With DFT (r2SCAN), we obtain for Mg₅Ir₂AgIn₂ in P4/mbm, No. 127 a volume of 18.9 A^3/atom.
With r²SCAN+rVV10, we obtain for Tl₄Y₃UTe₈ in R-3m, No. 166 a volume of 34.6 A^3/atom.
Calculations on Zr₅H₈ in I4/m, No. 87 with DFT (r2SCAN) yield a volume of 10.5 A^3/atom.
Calculations on Pd2AuZn5 in I4/mmm with DFT (r2SCAN) yield a volume of 14.5 A^3/atom.
Calculations on Rb₂NaVBr₆ in Fm-3m, No. 225 with r²SCAN+U+rVV10 yield a volume of 30.7 A^3/atom.
With DFT (r2SCAN), we obtain for YMgIn₂ in P4/mmm, No. 123 a volume of 24.0 A^3/atom.
Calculations on Y₅RuIn₄ in P4/mmm, No. 123 with DFT (r2SCAN) yield a volume of 25.1 A^3/atom.
Calculations on Pd2InSn in Pmmn with DFT (r2SCAN) yield a volume of 20.2 A^3/atom.
With DFT (r2SCAN), we obtain for Ag₄ZnF₆ in P4/mnc, No. 128 a volume of 13.8 A^3/atom.
With DFT (r2SCAN), we obtain for Nb5WMn4 in P4/mmm a volume of 14.8 A^3/atom.
Calculations on CrAgAu₆ in P4/mmm, No. 123 with DFT (r2SCAN) yield a volume of 17.2 A^3/atom.
Calculations on Dy₅Ge₃C in P6₃/mcm, No. 193 with DFT (r2SCAN) yield a volume of 22.3 A^3/atom.
With r²SCAN+U, we obtain for MnP2O6 in C2/c a volume of 12.1 A^3/atom.
With DFT (r2SCAN), we obtain for Sr₃Cu₆P₅ in Pmmn, No. 59 a volume of 17.3 A^3/atom.
Calculations on LaN₂ in C2/c, No. 15 with DFT (r2SCAN) yield a volume of 14.7 A^3/atom.
Calculations on Y₂FeAl₃ in P6₃/mmc, No. 194 with DFT (r2SCAN) yield a volume of 19.4 A^3/atom.